Calculated properties

crystal; system; method; calculated energy separation between the highest filled and lowest empty states [eV]; total spin magnetic moment of the cell [Bohr magnetons]; largest local spin magnetic moment μ_spin [Bohr magnetons]
orthorhombic potassium niobate; neutral Nb monovacancy (V_Nb), biaxial ε_∥ = -1% on (100), 30 atoms/cell; HSE06@PBE; 2.694; 1; 0.237